Calculated properties

## rock-salt PbSe in Fm-3m, started as rocksalt
LDA results
energy relative to the Cmcm structure: -52.80 meV/atom

## tetragonal CaTiO3 in I4/mcm
rigid-ion Morse (force field) results
energy relative to the Cmcm structure: 5.35 meV/atom